Compound & Space group & System & Theory & Remark & Maximum host-atom displacement [angstrom] \\
\hline
Zn4HfSiO8 & I-4 & neutral Si interstitial, 28-atom cell & PBEsol & - & 1.277 \\
Mg2HgS2Se & P3m1 & neutral Cu interstitial, 24-atom cell & PBEsol & - & 0.652 \\
monoclinic W2ZnMgO8 & P2 & neutral oxygen vacancy defect (Vac_{O}) (site 3 of 4), calculated in a cell of 24 atoms & PBE & - & 0.194 \\
trigonal PdTeSe & P3m1 & neutral hydrogen interstitial (H_{i}), calculated in a cell of 27 atoms & PBEsol & - & 0.385 \\
rhombohedral Al2GaInO6 & R3 & neutral gallium self-interstitial (Ga_{i}), calculated in a cell of 40 atoms & PBE & - & 1.443 \\
monoclinic TeSe & P2 & neutral copper interstitial (Cu_{i}), calculated in a cell of 24 atoms & r²SCAN+D3(BJ) & - & 0.396 \\
bcc lithium & - & neutral lithium self-interstitial (Li_{i}), calculated in a cell of 32 atoms & PBE & - & 1.205 \\
monoclinic ZnMnS2 & Cm & neutral zinc self-interstitial (Zn_{i}), calculated in a cell of 32 atoms & PBE & - & 2.896 \\
6H-zinc sulfide & P63mc & neutral zinc self-interstitial (Zn_{i}), calculated in a cell of 36 atoms & PBE & - & 0.140 \\
tetragonal HfSi5N8 & I-4 & neutral nitrogen vacancy defect (Vac_{N}) (next to 2 Si), calculated in a cell of 28 atoms & r2SCAN & - & 0.327 \\
rhombohedral Ga3InZn2O8 & R-3m & neutral lithium interstitial (Li_{i}), calculated in a cell of 28 atoms & PBE & - & 0.310 \\
trigonal SnPb2S2Te & P3m1 & neutral sulfur self-interstitial (S_{i}), calculated in a cell of 24 atoms & PBE & - & 0.952 \\
monoclinic ZrO2 & P21/c & neutral H interstitial, 24-atom cell & PBE & - & 0.305 \\
δ-titanium nitride & - & neutral nitrogen self-interstitial (N_{i}), calculated in a cell of 32 atoms & PBEsol & - & 0.642 \\
Ba2GaTaO6 & P4/mmm & neutral H interstitial, 30-atom cell & PBEsol & - & 0.270 \\
tetragonal SnSi4C5 & I-4m2 & neutral tin self-interstitial (Sn_{i}), calculated in a cell of 50 atoms & PBE & - & 1.569 \\
α-chromia & - & neutral lithium interstitial (Li_{i}), calculated in a cell of 40 atoms & PBEsol & - & 0.168 \\
monoclinic Nb2AsP & Cc & neutral phosphorus self-interstitial (P_{i}), calculated in a cell of 32 atoms & r2SCAN & doubtful: the result may have an error that comes from the set-up or the analysis & 1.871 \\
Mn5O8 & C2/m & neutral Mn interstitial, 26-atom cell & PBE & - & 0.441 \\
tetragonal Ge3Sn & P-4m2 & neutral tin self-interstitial (Sn_{i}), calculated in a cell of 32 atoms & PBEsol & doubtful: a label or description may not fit the structure that was computed & 2.534 \\
trigonal HgCd5S5Se & P31m & neutral hydrogen interstitial (H_{i}), calculated in a cell of 36 atoms & r2SCAN & - & 0.506 \\
YPtBi & F-43m & neutral Bi interstitial, 24-atom cell & r2SCAN & - & 0.171 \\
CuPt-ordered Ga2PAs & R3m & neutral arsenic self-interstitial (As_{i}), calculated in a cell of 28 atoms & PBE & - & 1.081 \\
AlB2-type HfB2 & P6/mmm & neutral O interstitial, 24-atom cell & r2SCAN & - & 0.180 \\